Computed values

Calculations on one N atom replacing one O atom in amorphous In-Ga-Zn oxide (In:Ga:Zn atomic ratio 3:2:1) (mean over sites) with DD-PBE0 (remark: a learned potential made the glass; not checked against measurements, and a related check on crystals missed) yield a reaction energy of filling the O vacancy (negative if favourable) (from ½N2, charge 0 when empty and -1 when filled, Fermi level at the conduction band minimum) of -0.19 eV and a reaction energy of filling the O vacancy (negative if favourable) (from ½N2, charge +2 when empty and -1 when filled, Fermi level at the conduction band minimum) of -0.78 eV.
Calculations on an In atom (bonded to 5 O; 3.78 Å from the defect) at an O vacancy holding one H (charge +1; as H on metal; the missing O was bonded to 4 In and 1 Zn; nearest metals Zn at 1.9 Å, In at 2.4 Å, In at 2.6 Å, In at 2.8 Å and In at 2.8 Å) in amorphous In-Zn oxide (In:Zn = 5:1) with HSE06 on r2SCAN geometries (remark: such values missed their lab check, which had only other elements; a learned potential made the glass; the sign means little, as η is near 1) yield a quadrupole coupling C_Q of ¹¹⁵In of -314 MHz.
With DD-PBE0 on HSE06 geometries, we obtain for magnesium at the titanium position in rutile titanium dioxide in P4$_2$/mnm, tetragonal (charge -1, spin 1/2, about Cs symmetry, nucleus: Ti with 6 O at 1.85 to 2.10 Å, 2.1 Å from the atom with the most spin) (remark: this charge is never the stable one) an isotropic ⁴⁷Ti hyperfine coupling a of 2.73 MHz, an axial ⁴⁷Ti hyperfine coupling b (A∥ = a + 2b) of -0.20 MHz, a quadrupole coupling eQVzz/h of ⁴⁷Ti of -11.6 MHz and a net spin on the atom (in its Voronoi cell) of -0.024 electrons.
Calculations on gaseous AlCl2(NEtMe) (name: dichloro(ethylmethylamido)aluminium) with binary-encounter-Bethe (BEB) theory on Hartree-Fock orbitals with an ωB97M-V threshold (remark: not checked against measurements) yield an electron-impact ionization rate coefficient (Maxwellian electrons, kT = 2 eV) of 3.8e-16 m³/s, an electron-impact ionization rate coefficient (Maxwellian electrons, kT = 3 eV) of 3.2e-15 m³/s, an electron-impact ionization rate coefficient (Maxwellian electrons, kT = 5 eV) of 2.2e-14 m³/s and an electron-impact ionization rate coefficient (Maxwellian electrons, kT = 10 eV) of 1.2e-13 m³/s.